Computed values

Formula	Symmetry	System	Functional	Ionization energy [eV]
tetragonal AgAuCl$_6$Fr$_2$	I4/mmm, tetragonal	(100) slab, 3.6 Å film	PBEsol	6.2